Computed values

formula, symmetry, method, result
BaAl3Ge, "I4mm, no. 107", DFT (r2SCAN), formation energy -0.33 eV per atom
CaMoN3, "C2/m, no. 12", r²SCAN + spin-orbit coupling, valence-band spin-splitting energy 0.00 meV; linear spin-splitting coefficient for holes 0.00 eV Å; conduction-band spin splitting 0.00 meV; conduction-band spin-splitting coefficient α 0.00 eV Å
USbAs, P4/nmm, DFT (r2SCAN), magnitude of C_Q(As) 27.6 MHz; highest nuclear quadrupole resonance frequency of arsenic 15.9 MHz
OsO2Br2, "I4/mmm, no. 139", r²SCAN+rVV10, d_NN(Os–O) 1.85 Å; d_NN(Os–Br) 2.49 Å